compound & space group & system & method & DOS within ~0.2 eV of EF [states/eV per atom] \\
\hline
TiGeSi & Imm2 & (010) surface, 7.0 Å film & vdW-DF-C09 & 0.582 \\